DFT results

formula, symmetry, method, result
AgIn₂S₃Cl, R3̄m, r²SCAN, cell volume per atom 23.3 A^3/atom
SrLaNi₄Si₂, P6̄m2, r²SCAN, width of the photon-energy range with hyperbolic dispersion 0.25 eV; average interband contribution to Im(ε) in the 800–2500 nm range 19
NaSc₂PaS₆, R3, r²SCAN, CBM effective mass 10.00 m0
Ba3H5I, Cmcm, r²SCAN, mean Bader charge on barium atoms 1.44 e; mean Bader charge on hydrogen atoms -0.71 e; mean Bader charge on iodine atoms -0.77 e
Sc₃AlSi₂, Immm, r²SCAN, elastic constant C11 174 GPa; elastic constant C12 69.5 GPa; elastic constant C13 30.0 GPa; elastic constant C22 186 GPa; elastic constant C23 46.4 GPa; elastic constant C33 223 GPa
TeSe₂O₆, P2₁/c, r²SCAN + SOC, spin splitting of the valence band 0.00 meV; valence-band spin-splitting strength α_v 0.00 eV Å; spin-orbit-induced spin splitting in the conduction band 0.00 meV; spin-splitting strength α in the conduction band 0.00 eV Å
NbMoIr6, P-6m2, r²SCAN, computed E_gap 0.00 eV
Co₄Al₁₁, P1̄, r²SCAN, cell volume per atom 13.5 A^3/atom